[r²SCAN] trigonal GaCrF6 in #143: calculated VBM–CBM gap = 2.78 eV
[rVV10] triclinic C28H12F4N4O2S2 in #2, 2 GPa (remark: doubtful: the cell isn't fully relaxed): calculated smallest valence-to-conduction band gap at the same k-point = 0.312 eV